Simulation summary

Q: What does rev-vdW-DF2//r2SCAN+rVV10 give for the reaction O-H* + Hf(NEtMe)4 → O-Hf(NEtMe)3* + HNEtMe (first ligand exchange) on chlorinated α-Al2O3(0001), with 5.1 terminal Cl and 5.1 bridging OH per nm² (1.37 nm² cell) (remark: r2SCAN+rVV10 missed its lab check on barriers; other bonds change too)?
A: The forward barrier from an intermediate state is 1.91 eV, the transition-state energy relative to the separated reactants is 0.77 eV and the reverse activation energy from an intermediate is 2.98 eV.

Task: estimate the r2SCAN+rVV10 result for the reaction N-Ti(NH2)2(NMe2)* + NH3 → N-Ti(NH2)3* + HNMe2 (co-reactant's ligand exchange; following N-H* + Ti(NMe2)4 → N-Ti(NMe2)3* + HNMe2 and then N-Ti(NMe2)3* + NH3 → N-Ti(NH2)(NMe2)2* + HNMe2 and then N-Ti(NH2)(NMe2)2* + NH3 → N-Ti(NH2)2(NMe2)* + HNMe2; the grafted Ti is bonded to one NH of the surface) on β-Si3N4(0001) with 6.0 NH2 and 6.0 NH per nm² (1.50 nm² cell) (remark: this method missed its lab check on barriers).
Answer: reaction barrier with respect to the adsorbed initial state 0.98 eV, transition-state energy relative to the separated reactants 0.45 eV, transition-state energy relative to the adsorbed products 0.36 eV and overall kinetic barrier (largest E_later − E_earlier over all pairs of states, counting desorption) 0.98 eV

Q: What does HSE06-D3(BJ)//r2SCAN+rVV10 give for the etch step CCl4(g) → CCl3 (on 2 Al) + Cl (on 1 Al), where the CCl3 is held only through its Cl, with no bond from its C to the surface (CCl4 breaking its C-Cl bond) on bare AlN(10-10) (0.93 nm² cell) (remark: not checked against measurements)?
A: The activation energy E_a with respect to the adsorbed reactant state is 0.53 eV and the transition-state energy relative to the separated reactants is -0.49 eV.

Q: What does rev-vdW-DF2//r2SCAN+rVV10 give for the etch step NF3(g) → F (on 1 Si) + NF2 (on 1 Ge) (NF3 breaking its N-F bond) on clean Si0.5Ge0.5(100)-p(2×2) with buckled dimers (cell area 1.22 nm²) (remark: not checked against measurements; one random arrangement of the alloy)?
A: The activation energy E_a with respect to the adsorbed reactant state is 0.08 eV, the transition-state energy relative to the separated reactants is -0.10 eV, the reverse barrier height is 3.63 eV and the largest energy rise from any state to a later one on the reaction profile (overall barrier) is 0.08 eV.